First-principles data

We ran rev-vdW-DF2 on Ru(tmm)(CO)2* → Ru(CO)2* + tmm* on the Ru(10-11) surface (tmm: trimethylenemethane) and found that its Ru–C distance in the transition state, breaking bond is 3.15 angstrom, its transition-state imaginary-mode wavenumber with immobile slab atoms, sign dropped is 112 cm⁻¹, its transition-state net Bader charge of the adsorbate is -0.69 e and its zero-point vibrational energy correction to the forward reaction barrier is -0.03 eV.